DFT results

* Ba2OTe(001) [P4/nmm]: r²SCAN+rVV10 VBM depth below vacuum 4.08 eV
* MgZn3O4(010) [Pmn2_1]: r2SCAN VBM depth below vacuum 6.16 eV